Calculated properties

At the r²SCAN+D3(BJ) level, Rb₂CuAuCl₆ (I4/mmm, no. 139) shows a mean atomic volume of 25.8 Å³/atom.
According to HSE06, a (100)-oriented surface of K₃H₂F (Immm, no. 71) (7.7 Å slab) has a conduction band minimum below the vacuum level of 0.66 eV.